We ran DFT (PBEsol) on Mg-doped tetragonal (P42/nmc) Hf0.5Zr0.5O2 with Mg on 3.12% of cation sites and compensating vacancies on 1.56% of O sites (in-plane cell vectors of the polar phase's (001) plane scaled by -2% biaxial strain, own orientation of lowest energy, one special quasi-random Zr16Hf15MgO63 cell) (remark: the same calculation in r2SCAN+rVV10 missed its lab check) and found that its mean static dielectric constant at fixed strain is 53.3, its out-of-plane static dielectric constant at fixed strain, with the fourfold axis along the film normal is 19.7, its lowest principal static dielectric constant at constant strain is 19.7, its ε_2^S (static, ε_1^S ≤ ε_2^S ≤ ε_3^S, principal values) is 56.7 and its largest principal static relative permittivity ε^S is 83.5.